Calculated properties

| compound | space group | system | theory | remark | result | experiment |
|---|---|---|---|---|---|---|
| TaZrS4 | P2/m | nanosheet, 1-layer slab | r2SCAN+rVV10 | - | mean density of states in a window of roughly ±0.2 eV centred on EF 0.360 states/eV per atom | - |
| InGa2Al3As6 | P1 | point defect Sn_Ga (site 1 of 2), site fraction 1/4 | PBEsol | - | a 4.112 Å; b 7.083 Å; c-axis length 10.80 Å; average distance from the dopant site to its 4 nearest neighbors 2.649 Å; relative variation of the volume per atom 2.627 % | - |
| Si4GeC3 | P-43m | point defect Ge_Si⁰, 32-atom supercell | SCAN | - | mean density of states in a window of roughly ±0.4 eV centred on EF 0.100 states/eV per atom | - |
| ordered CoSi0.25Ge0.75 | R3 | - | r2SCAN0 | doubtful: it includes the strain energy of another functional's geometry | enthalpy of mixing ΔH_mix from the P213 end members CoSi and CoGe 17.53 meV/atom | - |
| CrMnB8 | C2/m | - | MACE-MPA-0 (machine-learned potential) | - | enthalpy of formation -0.3 eV atom⁻¹ | - |
| β-silicon nitride(0001) surface | - | 7.3 Å thick film | revPBE+D3(BJ) | - | CBM depth below vacuum 3.7 eV | Si3N4 (amorphous): electron affinity = 2.1 eV |
| CrMo3C2N2(11-20) surface | P-6m2 | 7.1 Å thick film | PBE | doubtful: it includes the strain energy of another functional's geometry | specific surface energy 2.7 J/m² | - |
| Pd5Au3 | I4/mmm | - | EAM (force field) | - | compression modulus 179 GPa | - |
| molybdenum mononitride (MoN) | P6_3/mmc | (11-20) surface, 5.7 Å thick film | vdW-DF-cx | doubtful: it includes the strain energy of another functional's geometry | specific surface energy 2.9 J/m² | - |
| W3MoSi8 | Pmmm | - | rev-vdW-DF2 | - | mean density of states in a window of roughly ±0.4 eV centred on EF 0.139 states/eV per atom | - |
| TaAl(10-10) surface | R-3m | 5.1 Å thick film | PBE | - | mean density of states in a window of roughly ±0.2 eV centred on EF 0.837 states/eV per atom | - |
| Mg2TiSnO6 | R3 | point defect v_Sn⁰, 40-atom supercell | LDA | doubtful | total spin moment per cell 4 μB; maximum atom-resolved spin moment 0.689 μB | - |